a-In–Ga–Zn–O with cation ratio In:Ga:Zn = 1:3:2, O atom (neighbours Ga at 1.93 Å (which has 4 O), Zn at 2.02 Å (4 O), Zn at 2.02 Å (4 O), In at 2.11 Å (4 O); 3.98 Å from the defect) at an O vacancy (charge 0; the missing O was bonded to 1 In, 2 Ga and 1 Zn; nearest metals In at 1.6 Å, Ga at 2.0 Å, Zn at 2.1 Å, Ga at 2.2 Å and Zn at 3.6 Å) by LAK with a full core hole on r²SCAN geometries (remark: such values missed their lab check; a learned potential made the glass) => shift of the onset of the O K-edge absorption (relative to the same atom without the defect) 0.30 eV, shift of the centroid of the O K-edge absorption (relative to the same atom without the defect) -0.10 eV
amorphous oxide of In and Ga in the atomic ratio 1:2, O atom (of a hydroxyl; neighbours Ga at 2.00 Å (which has 5 O), In at 2.19 Å (5 O), In at 2.40 Å (6 O); H at 0.986 Å; 0.99 Å from the defect) at interstitial H (charge +1; as a hydroxyl; nearest metals Ga at 2.5 Å, In at 2.6 Å, Ga at 2.6 Å, In at 2.7 Å and In at 2.9 Å) by r²SCAN with half a core hole (remark: such values missed their lab check; a learned potential made the glass) => shift of the onset of the O K-edge absorption (relative to the same atom without the defect) 1.92 eV, shift of the centroid of the O K-edge absorption (relative to the same atom without the defect) 1.17 eV
amorphous oxide of In and Zn in the atomic ratio 2:1, O atom (neighbours In at 2.04 Å (which has 5 O), In at 2.10 Å (5 O), In at 2.10 Å (5 O); 3.03 Å from the defect) at an O vacancy (charge +2; the missing O was bonded to 4 In and 1 Zn; nearest metals Zn at 2.3 Å, In at 2.4 Å, In at 2.4 Å, In at 2.5 Å and In at 2.8 Å) by r²SCAN with a full core hole (remark: such values missed their lab check; a learned potential made the glass; includes a lasting rearrangement of the glass) => shift of the onset of the O K-edge absorption (relative to the same atom without the defect) -0.59 eV, shift of the centroid of the O K-edge absorption (relative to the same atom without the defect) 0.13 eV
amorphous oxide of In and Zn in the atomic ratio 5:1, O atom (neighbours In at 2.14 Å (which has 6 O), In at 2.16 Å (6 O), In at 2.17 Å (5 O), In at 2.21 Å (5 O); 3.04 Å from the defect) at an O vacancy (charge 0; the missing O was bonded to 3 In; nearest metals In at 2.3 Å, In at 2.3 Å, In at 2.4 Å, In at 2.8 Å and In at 3.2 Å) by r²SCAN with a full core hole (remark: such values missed their lab check; a learned potential made the glass) => shift of the onset of the O K-edge absorption (relative to the same atom without the defect) -0.34 eV, shift of the centroid of the O K-edge absorption (relative to the same atom without the defect) -0.10 eV
amorphous oxide of In and Ga in the atomic ratio 2:1, O atom (of those within 4 Å) whose 1s level changes most at an O vacancy (charge 0) by LAK with a full core hole on r²SCAN geometries (remark: such values missed their lab check; a learned potential made the glass; some sites may ionize in a larger cell; some sites aren't minima in HSE06; some sites include a lasting rearrangement of the glass) => shift of the onset of the O K-edge absorption (relative to the same atom without the defect, mean over the 8 sites where it's bonded to 3 In and 1 Ga) -0.35 eV, shift of the onset of the O K-edge absorption (relative to the same atom without the defect, mean over the 3 sites where it's bonded to 4 In) -0.30 eV, shift of the onset of the O K-edge absorption (relative to the same atom without the defect, mean over the 5 sites where it's bonded to 1 In and 2 Ga) 0.16 eV, shift of the centroid of the O K-edge absorption (relative to the same atom without the defect, mean over 29 sites) -0.08 eV, shift of the centroid of the O K-edge absorption (relative to the same atom without the defect, lowest of 29 sites) -0.33 eV, shift of the centroid of the O K-edge absorption (relative to the same atom without the defect, highest of 29 sites) 0.19 eV
amorphous Ga-Zn oxide (Ga:Zn = 1:5), O atom (of a hydroxyl; neighbours Zn at 1.94 Å (which has 4 O), Zn at 2.08 Å (4 O), Zn at 2.12 Å (4 O); H at 0.967 Å; 0.97 Å from the defect) at interstitial H (charge +1; as a hydroxyl; nearest metals Zn at 2.4 Å, Zn at 2.6 Å, Zn at 2.6 Å, Zn at 2.6 Å and Zn at 2.7 Å) by r²SCAN with a full core hole (remark: such values missed their lab check; a learned potential made the glass) => shift of the onset of the O K-edge absorption (relative to the same atom without the defect) 1.70 eV, shift of the centroid of the O K-edge absorption (relative to the same atom without the defect) 0.87 eV
amorphous oxide of Ga and Zn in the atomic ratio 2:1, O atom (of a hydroxyl; neighbours Ga at 1.89 Å (which has 5 O), Zn at 1.95 Å (4 O); H at 0.968 Å; 0.97 Å from the defect) at interstitial H (charge +1; as a hydroxyl; nearest metals Zn at 2.4 Å, Ga at 2.4 Å, Ga at 2.6 Å, Zn at 2.6 Å and Ga at 2.8 Å) by r²SCAN with a full core hole (remark: such values missed their lab check; a learned potential made the glass; includes a lasting rearrangement of the glass) => shift of the onset of the O K-edge absorption (relative to the same atom without the defect) 1.99 eV, shift of the centroid of the O K-edge absorption (relative to the same atom without the defect) 0.77 eV
amorphous In-Ga oxide (In:Ga = 1:1), O atom (of a hydroxyl; neighbours Ga at 1.87 Å (which has 4 O), Ga at 1.88 Å (4 O); H at 1.014 Å; 1.01 Å from the defect) at interstitial H (charge +1; as a hydroxyl; nearest metals Ga at 2.3 Å, Ga at 2.4 Å, Ga at 2.7 Å, Ga at 2.8 Å and In at 2.9 Å) by LAK with a full core hole on r²SCAN geometries (remark: such values missed their lab check; a learned potential made the glass) => shift of the onset of the O K-edge absorption (relative to the same atom without the defect) 2.60 eV, shift of the centroid of the O K-edge absorption (relative to the same atom without the defect) 1.35 eV
a-In–Ga–Zn–O with cation ratio In:Ga:Zn = 1:1:4, O atom (of a hydroxyl; neighbours Zn at 1.97 Å (which has 4 O), Zn at 2.08 Å (5 O), Zn at 2.21 Å (5 O); H at 0.976 Å; 0.98 Å from the defect) at interstitial H (charge +1; as a hydroxyl; nearest metals Zn at 2.4 Å, Zn at 2.5 Å, Zn at 2.5 Å, Zn at 2.7 Å and In at 3.2 Å) by LAK with a full core hole on r²SCAN geometries (remark: such values missed their lab check; a learned potential made the glass) => shift of the onset of the O K-edge absorption (relative to the same atom without the defect) 1.66 eV, shift of the centroid of the O K-edge absorption (relative to the same atom without the defect) 0.75 eV
a-In–Ga–Zn–O with cation ratio In:Ga:Zn = 3:1:2, O atom (neighbours Ga at 1.87 Å (which has 4 O), Zn at 2.19 Å (4 O), In at 2.31 Å (5 O), In at 2.35 Å (5 O); 2.79 Å from the defect) at an O vacancy (charge +2; the missing O was bonded to 3 In and 1 Zn; nearest metals In at 2.4 Å, In at 2.4 Å, In at 2.4 Å, Zn at 2.9 Å and In at 3.2 Å) by r²SCAN with half a core hole (remark: such values missed their lab check; a learned potential made the glass) => shift of the onset of the O K-edge absorption (relative to the same atom without the defect) -0.38 eV, shift of the centroid of the O K-edge absorption (relative to the same atom without the defect) -0.42 eV
a-In–Ga–Zn–O with cation ratio In:Ga:Zn = 2:1:1, O atom (neighbours Ga at 1.90 Å (which has 4 O), In at 2.11 Å (5 O), In at 2.21 Å (6 O), Zn at 2.25 Å (5 O); 3.72 Å from the defect) at an O vacancy (charge 0; the missing O was bonded to 2 In, 1 Ga and 1 Zn; nearest metals Ga at 2.2 Å, Zn at 2.2 Å, In at 2.3 Å, In at 2.6 Å and In at 3.0 Å) by r²SCAN with half a core hole (remark: such values missed their lab check; a learned potential made the glass; includes a lasting rearrangement of the glass) => shift of the onset of the O K-edge absorption (relative to the same atom without the defect) 0.39 eV, shift of the centroid of the O K-edge absorption (relative to the same atom without the defect) -0.08 eV
a-In–Ga–Zn–O with cation ratio In:Ga:Zn = 1:2:1, O atom (of a hydroxyl; neighbours Ga at 1.90 Å (which has 4 O), Ga at 1.95 Å (5 O); H at 0.967 Å; 0.97 Å from the defect) at interstitial H (charge +1; as a hydroxyl; nearest metals Ga at 2.4 Å, Ga at 2.5 Å, Zn at 2.9 Å, In at 3.1 Å and Ga at 3.2 Å) by LAK with a full core hole on r²SCAN geometries (remark: such values missed their lab check; a learned potential made the glass) => shift of the onset of the O K-edge absorption (relative to the same atom without the defect) 1.35 eV, shift of the centroid of the O K-edge absorption (relative to the same atom without the defect) 1.06 eV
amorphous oxide of In and Zn in the atomic ratio 1:5, O atom (of a hydroxyl; neighbours Zn at 2.06 Å (which has 4 O), Zn at 2.07 Å (4 O), Zn at 2.09 Å (4 O); H at 0.970 Å; 0.97 Å from the defect) at interstitial H (charge +1; as a hydroxyl; nearest metals Zn at 2.4 Å, Zn at 2.5 Å, Zn at 2.5 Å, Zn at 2.6 Å and Zn at 2.7 Å) by LAK with a full core hole on r²SCAN geometries (remark: such values missed their lab check; a learned potential made the glass; includes a lasting rearrangement of the glass) => shift of the onset of the O K-edge absorption (relative to the same atom without the defect) 1.08 eV, shift of the centroid of the O K-edge absorption (relative to the same atom without the defect) 0.78 eV
a-In–Ga–Zn–O with cation ratio In:Ga:Zn = 2:3:1, O atom (of a hydroxyl; neighbours Ga at 2.02 Å (which has 5 O), Ga at 2.06 Å (5 O), Zn at 2.06 Å (5 O); H at 0.985 Å; 0.98 Å from the defect) at interstitial H (charge +1; as a hydroxyl; nearest metals Ga at 2.6 Å, Zn at 2.6 Å, Ga at 2.6 Å, Ga at 2.9 Å and Ga at 3.3 Å) by LAK with a full core hole on r²SCAN geometries (remark: such values missed their lab check; a learned potential made the glass) => shift of the onset of the O K-edge absorption (relative to the same atom without the defect) 1.67 eV, shift of the centroid of the O K-edge absorption (relative to the same atom without the defect) 0.94 eV